Neutral antisite carbon on the boron sublattice in B2 C1 La1 in R3̄m, #166 (48-site supercell) was studied in r2SCAN+SOC, where its density of states within about 0.4 eV of the Fermi level equals 0.267 states/eV per atom. Within PBEsol, a lanthanum dopant on a strontium site in Al1 O6 Ru1 Sr2 in Fm3̄m, #225 (substitution level 1/8) (remark: not the ground state; doubtful: the moment doesn't fit the electron count, so bands are partly filled on this k-mesh) is found to have a density of states within about 0.4 eV of the Fermi level of 0.288 states/eV per atom, a spin polarisation near the Fermi level of -13.58 %, a net spin moment of the cell of 10.49 μB and a largest spin moment on one atom of 1.637 μB. Within PBEsol, Ge substituting for Sb (site 2 of 3) in InGa3AsSb3 in Pm (1 in 12) is found to have a density of states within about 0.4 eV of the Fermi level of 0.129 states/eV per atom. Within PBEsol, Ga1 Mn1 Pd14 in P4/mmm, #123 is found to have a density of states within about 0.4 eV of the Fermi level of 1.208 states/eV per atom, a spin polarisation near the Fermi level of 3.84 % and a largest spin moment on one atom of 3.908 μB. Cd substituting for Ge in Hf4Co7Ge6 in Im-3m (16.7% Cd) was studied in WC, where its density of states within about 0.4 eV of the Fermi level equals 0.569 states/eV per atom. Neutral antisite indium on the rhodium sublattice in Au1 In3 Rh2 Y3 in P31m, #157 (27-site supercell) was studied in HISS, where its density of states within about 0.4 eV of the Fermi level equals 0.460 states/eV per atom. Within r2SCAN, a beryllium dopant on a silver site in L12 Pt₃Ag (substitution level 1/8) is found to have a density of states within about 0.4 eV of the Fermi level of 0.771 states/eV per atom. A neutral Si vacancy (site 6 of 8) in Pt5Ni3Si8 in Pm (32-atom cell) was studied in HSE06, where its density of states within about 0.4 eV of the Fermi level equals 0.201 states/eV per atom. Within LDA, a neutral cobalt-site vacancy (9-fold site) in Co2 In4 Sc3 in P6̄, #174 (27-site supercell) is found to have a density of states within about 0.4 eV of the Fermi level of 0.733 states/eV per atom, a spin polarisation near the Fermi level of -10.75 %, a net spin moment of the cell of 1.266 μB and a largest spin moment on one atom of 0.546 μB. ordered Nb₃Se₀.₅S₁.₅ in Amm2, #38 was studied in rev-vdW-DF2, where its density of states within about 0.4 eV of the Fermi level equals 0.549 states/eV per atom and its energy of mixing from Nb3Se2 and Nb3S2 in the I4/mmm structure equals 3.283 meV/atom. Within HSE06, As5 Ba2 Bi1 in Cm, #8 is found to have a density of states within about 0.4 eV of the Fermi level of 0.056 states/eV per atom. Within r2SCAN, a neutral gallium-site vacancy in Cu1 Ga1 La1 Mg1 in F4̄3m, #216 (32-site supercell) is found to have a density of states within about 0.4 eV of the Fermi level of 0.444 states/eV per atom. A bismuth dopant on a titanium site in Hf1 N4 Ti4 in I4/m, #87 (substitution level 1/16) was studied in r2SCAN+SOC, where its density of states within about 0.4 eV of the Fermi level equals 0.449 states/eV per atom. Within r2SCAN, VCo2Ge in I4/mmm is found to have a density of states within about 0.4 eV of the Fermi level of 0.576 states/eV per atom, a spin polarisation near the Fermi level of 97.45 %, a shear modulus (Hill average) of 90.38 GPa, a Young's modulus (Hill average) of 238.5 GPa, an elastic constant C11 of 373.7 GPa and an elastic constant C12 of 96.60 GPa. Within rMGGAC, Sn substituting for Al (site 4 of 5) in InAl5P3As3 in P3m1 (6.67% Sn) (remark: doubtful: the run may have ended in a false, metastable or unconverged electronic or spin state) is found to have a density of states within about 0.4 eV of the Fermi level of 0.148 states/eV per atom. Within PBEsol, a neutral platinum-site vacancy (next to 2 Ge and 10 Pt) in Ge1 Pt7 in Fm3̄m, #225 (32-site supercell) is found to have a density of states within about 0.4 eV of the Fermi level of 0.921 states/eV per atom. A neutral native zinc interstitial in Ge1 Sr4 Zn3 in Pmm2, #25 (32-site supercell) was studied in PBEsol, where its density of states within about 0.4 eV of the Fermi level equals 0.728 states/eV per atom. corundum-type V₂O₃ in R3̄c, #167 was studied in LDA, where its density of states within about 0.4 eV of the Fermi level equals 0.826 states/eV per atom, its spin polarisation near the Fermi level equals 48.42 % and its largest spin moment on one atom equals 1.285 μB. In the lab, it shows an ordered moment of 1.2 μB (for V). Within HSEsol, a gold dopant on a copper site (14-fold site) in Al6 Cu2 Ru1 W1 in C2, #5 (substitution level 1/6) is found to have a density of states within about 0.4 eV of the Fermi level of 0.340 states/eV per atom. A lithium dopant on a palladium site (next to 4 Mo and 8 Pd) in Mg1 Mo1 Pd6 in P4/mmm, #123 (substitution level 1/24) was studied in PBEsol, where its density of states within about 0.4 eV of the Fermi level equals 0.570 states/eV per atom. Neutral nitrogen in an interstitial position in Al3 La3 Pd1 Si2 in P31m, #157 (27-site supercell) was studied in OFR2, where its density of states within about 0.4 eV of the Fermi level equals 0.445 states/eV per atom. A sulfur dopant on a nitrogen site in Ga2 N1 Ti3 in P4₁32, #213 (substitution level 1/4) was studied in LDA, where its density of states within about 0.4 eV of the Fermi level equals 0.654 states/eV per atom. Neutral antisite cobalt on the gallium sublattice (13-fold site) in Co1 Ga4 Ir2 in R3̄m, #166 (28-site supercell) was studied in r2SCAN, where its density of states within about 0.4 eV of the Fermi level equals 0.432 states/eV per atom, its spin polarisation near the Fermi level equals -36.77 %, its net spin moment of the cell equals 7.337 μB and its largest spin moment on one atom equals 2.117 μB. Within r2SCAN, Ca1 Mg14 Zr1 in P6̄m2, #187 is found to have a density of states within about 0.4 eV of the Fermi level of 0.499 states/eV per atom. A neutral Pd-on-Se antisite (site 3 of 3) in Ta2PdSe6 in C2/m (27-atom cell) was studied in TM, where its density of states within about 0.4 eV of the Fermi level equals 0.228 states/eV per atom. Within r2SCAN+SOC, Au4 Cu1 In1 Sn6 in R3, #146 is found to have a density of states within about 0.4 eV of the Fermi level of 0.374 states/eV per atom. 6R-TaSe₂ was studied in HSE06+D3(BJ), where its density of states within about 0.4 eV of the Fermi level equals 0.459 states/eV per atom. A bromine dopant on a nitrogen site in Mo1 N1 in P3m1, #156 (substitution level 1/18) was studied in SOGGA11, where its density of states within about 0.4 eV of the Fermi level equals 0.561 states/eV per atom. A zirconium dopant on a vanadium site in A15 V₃Au (substitution level 1/24) was studied in PBEsol, where its density of states within about 0.4 eV of the Fermi level equals 1.358 states/eV per atom, its spin polarisation near the Fermi level equals 2.67 %, its net spin moment of the cell equals 3.821 μB and its largest spin moment on one atom equals 0.248 μB. Within PBEsol, Po4S5O3 in P-43m is found to have a density of states within about 0.4 eV of the Fermi level of 0.191 states/eV per atom and a highest zone-centre vibration of the computed cell of 316.1 cm⁻¹. Within PBEsol, a phosphorus dopant on a selenium site in a sheet of Pt1 S4 Se2 Ta2 (substitution level 1/10) is found to have a density of states within about 0.4 eV of the Fermi level of 0.152 states/eV per atom. Within PBEsol, TiAuAl in Cmcm (remark: doubtful: the average over energy may be far from the value at the Fermi level itself, and can even change the other way) is found to have a density of states within about 0.4 eV of the Fermi level of 0.837 states/eV per atom.